Compound & Symmetry & Method & Theoretical band gap [eV] \\
\hline
Ba$_4$AsSe$_2$I & P2/m & TASK & 1.47 \\
NaSr$_2$InBr$_6$ & R3 & GAM & 3.26 \\
NiPdAu$_2$Sb$_8$ & I4/mmm & HSE06 & 0.00 \\
LiScSTe & P3m1 & HSE06 & 1.79 \\